Calculated properties

* BaSnS3 (001) (Pnma), thickness t = 14.5 Å: DFT-LDA electron affinity (EA) 3.70 eV
* ScTe4 (P4/mcc), (100) surface, 12.6 Å film: HSE06 hybrid DFT electron affinity (EA) 4.59 eV
* U2N3 (P-3m1), (0001) surface, 5.7 Å film: PBEsol+SOC electron affinity (EA) 4.01 eV
* Cs2TlVSe4 (001) (I-42m), thickness t = 11.5 Å: HSE06 hybrid DFT electron affinity (EA) 3.58 eV
* TlCdBr3 (010) (Pnma), thickness t = 4.1 Å: DFT (PBEsol) electron affinity (EA) 3.06 eV
* In3Al2AsSb4 (100) (C2), thickness t = 19.8 Å: r2SCAN meta-GGA electron affinity (EA) 3.92 eV
* In2Ga4Te3S3 (Cm), two-dimensional structure, 2-layer-thick film: vdW-DF3-opt1 (remark: doubtful) electron affinity (EA) 4.87 eV
* Cs5H4Br (110) (C2/m), thickness t = 13.0 Å: r2SCAN meta-GGA electron affinity (EA) 0.41 eV
* Zn3Se2Te (10-10) (P63mc), thickness t = 10.6 Å: HSE06 hybrid DFT electron affinity (EA) 3.49 eV
* In4AlPAs4 (100) (I-4m2), thickness t = 6.3 Å: DFT-LDA electron affinity (EA) 4.85 eV
* Tl2Cu2SnSe4 (Fmm2), (110) surface, 12.0 Å film: DFT (PBEsol) electron affinity (EA) 4.57 eV
* InGa3Se3S, sheet: PBEsol+D3(BJ) electron affinity (EA) 4.20 eV
* Al5P3As2, (010) film, about 8 Å thick ({110} on the underlying cubic axes), with N for the outermost As: r2SCAN meta-GGA electron affinity (EA) 3.69 eV
* YI3, Hf substituting for Y in a sheet, 1 in 8: DFT (PBEsol) electron affinity (EA) 3.88 eV
* CsMgTlCl6 (P312), (11-20) surface, 13.3 Å film: HISS+SOC electron affinity (EA) 4.81 eV
* SnSiGe2 (010) (Pmc21), slab thickness 21.3 Å, H-passivated: TASK electron affinity (EA) 3.41 eV